{"compound": "LaNi₂Sc", "space_group": "Amm2, orthorhombic", "method": "r2SCAN", "ΔE_f [eV per atom]": -0.30}